With GGA-PBEsol, we obtain for a (001)-oriented film of PaCl4 (protactinium chloride) (ca. 8 Å thick, outermost chlorine exchanged for fluorine) a magnetic moment of 0.20 Bohr magnetons per atom.
With AM05+SOC, we obtain for intermetallic Co3Ni2Ag3 (space group No. 65) a calculated energy band gap of 0.00 eV.
Calculations on HfNbVMoO6 (space group R3) with SCAN+rVV10 (remark: doubtful: it includes the strain energy of another functional's geometry) yield a ΔE_f of -2.55 eV/atom.
With HSEsol, we obtain for intermetallic Pt2Ni8Ga (space group No. 12) a calculated energy band gap of 0.00 eV.
Calculations on W substituting for Au in delta-AuSn (space group P63/mmc) (1 in 16) with SG4 yield an electronic density of states near the Fermi level (within about 0.4 eV) of 0.443 states/eV per atom.
With LDA, we obtain for Br2Cl4Rb2Ru (space group No. 139) an electronic density of states near the Fermi level (within about 0.4 eV) of 0.498 states/eV per atom, a spin polarisation in the vicinity of the Fermi level of -56.14 % and a largest single-site spin moment (m_max) of 1.355 Bohr magnetons.
Calculations on a neutral Pt vacancy (site 5 of 5) in MoCoPt14 (space group P4/mmm) (32-atom cell, from the pure elements) with r²SCAN yield an E_f of 1.21 eV.
With r²SCAN, we obtain for intermetallic Pt2PdIn4 (10-11) (space group No. 166) (3.6 Å slab) (remark: doubtful: the k-mesh, or the interpolation on it, may be too coarse) an electronic density of states near the Fermi level (within about 0.2 eV) of 0.440 states/eV per atom.
Calculations on intermetallic Y4CuIn (001) (space group No. 11) (8.4 Å slab) with N12 (remark: doubtful: it includes the strain energy of another functional's geometry) yield a surface energy σ of 1.28 J m⁻².
Calculations on the (001) surface of ZnVO3 (space group Pnma) (7.5 Å film) with HSE yield a VBM depth below vacuum of 6.20 eV.
With HSE, we obtain for AgZnGaS3 (silver zinc gallium sulfide) (space group No. 1) a median ħω of optical transitions of 7.150 eV.
With HSE, we obtain for the (10-10) surface of Ta2RuN3 (tantalum ruthenium nitride) (space group No. 189) (13.3 Å slab) (remark: doubtful: it includes the strain energy of another functional's geometry) a surface energy σ of 3.28 J m⁻².